Simulation summary

Formula; Symmetry; Case; Method; Remark; ⟨ε∞⟩; Zero-frequency electronic refractive index (directional average)
Cs2Rb2BeAsP; R3m, #160; +2.25% equibiaxial strain in (0001), other strain components zero; r²SCAN+D3(BJ)-ATM; doubtful; 4.333; 2.082